With a mean-field microkinetic model on RPBE//rev-vdW-DF2 (worse than guessing on published processes), we obtain for the thermal CoSi₂ ALD cycle Co(iPr-DAD)2/purge/Si₃H₈/purge on Co/Si-terminated CoSi₂(110) (doses: 10 Pa for 2 s then 100 Pa for 10 s, with 5 s purges, iPr-dad: 1,4-diisopropyl-1,4-diazabutadiene) (remark: this model missed its lab check; the model has no sink for the precursor's carbon, so any that stays limits growth; no growth of CoSi2; that may be false, as this functional puts deposition too far uphill) a net Co GPC at 200 °C of 0.00 atoms/nm², a net Si GPC at 200 °C of 0.00 atoms/nm², a net Co GPC at 300 °C of 0.00 atoms/nm², a net Si GPC at 300 °C of 0.00 atoms/nm², a net Co GPC at 400 °C of 0.00 atoms/nm² and a net Si GPC at 400 °C of 0.00 atoms/nm².

With a mean-field microkinetic model on RPBE//rev-vdW-DF2 (worse than guessing on published processes), we obtain for thermal ALD of Co on Co(0001) from Co(N,N′-dimethylacetamidinate)2, then B₂H₆ (doses: 10 Pa for 2 s then 100 Pa for 10 s, with 5 s purges, Me-amd: N,N'-dimethylacetamidinate) (remark: this model missed its lab check; the model has no sink for the precursor's carbon, so any that stays limits growth; saturation is unsure, as dense layers rebuild the surface; no growth of Co, with solid B favoured; that may be false, as this functional puts deposition too far uphill) a net Co GPC at 100 °C of 0.00 atoms/nm², a net Co GPC at 200 °C of 0.00 atoms/nm², a net Co GPC at 300 °C of 0.00 atoms/nm² and a net Co GPC at 400 °C of 0.00 atoms/nm².